First-principles data

Task: estimate the LDA result for AlGaPSb (Pm) (1 + 1 superlattice).
Answer: calculated bandgap energy 0.00 eV

Q: What does PBE give for SnHf2SiO8 (P-1, No. 2) (1/1 SL)?
A: The mean separation ⟨d⟩ between silicon and its 6 closest neighbors is 1.855 Å.